Si_2Ge≡Ge• dangling bond with added H, near the SiO2/relaxed Si0.5Ge0.5(001) interface, 0.6 Å deep in Si0.5Ge0.5, measured from interface 2 by r2SCAN (remark: one site in one model; a lower structure may be missing; the same calculation in HSE06 missed its lab check) -> binding energy (positive if bound) relative to interstitial H 8.6 Å into the Si0.5Ge0.5 (Fermi level at the VBM of Si0.5Ge0.5) 2.12 eV, binding energy (positive if bound) relative to interstitial H 8.6 Å into the Si0.5Ge0.5 (Fermi level at mid-gap of Si0.5Ge0.5) 2.15 eV, binding energy (positive if bound) relative to interstitial H 8.6 Å into the Si0.5Ge0.5 (Fermi level at the CBM of Si0.5Ge0.5) 1.55 eV